Calculated properties

DFT (PBE) predicts that MgPd2PtN3F3 (Pm) has a density of states within about 0.4 eV of the Fermi level of 0.361 states/eV per atom.
DFT (PBE) predicts that TiTaAl6 (Cmmm) (+1.5% (001) epitaxial strain, {110} in tetragonal indexing) has a density of states within about 0.4 eV of the Fermi level of 0.315 states/eV per atom.